Calculated properties

Calculations on rock-salt MgO with 4 Be for Mg in 16 formula units (one quasi-random cell, (111) film at -2% biaxial strain, space group P1, pseudocubic axes a ≤ b ≤ c, single domain at 0 K and fixed strain) with r²SCAN+rVV10 with PBEsol's Born charges and ε∞ (remark: this method missed its lab check; for one orientation of the dopants; r2SCAN+rVV10 misses the rise in permittivity seen in real (Be,Mg)O films) yield a lowest principal value of the static dielectric constant κ of 8.35, a middle eigenvalue of the static dielectric tensor of 9.95 and a static dielectric constant κ along the highest-permittivity principal axis of 10.1.
With binary-encounter-Bethe (BEB) theory on Hartree-Fock orbitals with an ωB97M-V threshold, we obtain for gaseous Ru(O2CH)2 (name: bis(formato)ruthenium) (remark: not checked against measurements; Hartree-Fock's electronic state may differ from DFT's) a total electron impact ionisation cross-section at 70 eV of 12.7 Å², a total electron impact ionisation cross-section at 100 eV of 13.2 Å², a total electron impact ionisation cross-section at 200 eV of 11.5 Å², a total electron impact ionisation cross-section at 500 eV of 7.24 Å² and a total electron impact ionisation cross-section at 1000 eV of 4.52 Å².
With r²SCAN, we obtain for the As_2O≡Ga• defect near the interface of Al2O3 on cation-ended In0.5Ga0.5As(001) (0.5 Å into the In0.5Ga0.5As from interface 1, the upper cation-terminated (001) face of In0.5Ga0.5As against Al2O3, total charge -1, reaction: Ga-H + H in a bond of the channel → bare Ga + H2) (remark: one path at one site in one model; the bonds that change differ from those named; not checked against measurements) an energy of the initial state relative to the neutral dangling bond alone, H2 in the gas and an electron at the conduction edge of In0.5Ga0.5As of 0.41 eV, an energy of the transition state relative to the neutral dangling bond alone, H2 in the gas and an electron at the conduction edge of In0.5Ga0.5As of 0.79 eV and an energy of the final state relative to the neutral dangling bond alone, H2 in the gas and an electron at the conduction edge of In0.5Ga0.5As of 0.52 eV.
Calculations on V_O in a-In-Ga-Zn-O (In:Ga:Zn = 3:1:2) (S4 (168-atom structural model)) with DD-PBE0 (remark: a learned potential made the glass; not checked against measurements; corrected for the glass's own relaxation) yield a long-range diffusion barrier relative to the most stable site, q = +2 of 1.78 eV.